Calculated properties

According to PET-OMat-S+D3(BJ) (machine-learned potential), C₄H₈N₁₀O₈ (space group P-1) (at 1 GPa) (remark: without LO-TO splitting) has a highest zone-center phonon frequency of 3352 cm-1. According to r2SCAN+SOC, Ni₂IrTa (space group P4/mmm) (on the lattice of TaCoNi2) has a density of states within about 0.2 eV of the Fermi level of 0.253 states/eV per atom and a largest spin moment on one atom of 0.002 μB. According to BEEF-vdW, Zn₄AuLi₃Pd₄Ba₄ (space group R3m) has a formation energy of -0.5 eV/atom. According to DFT-r2SCAN, PuS (space group Pm-3m) has an elastic Debye temperature of 245.2 K.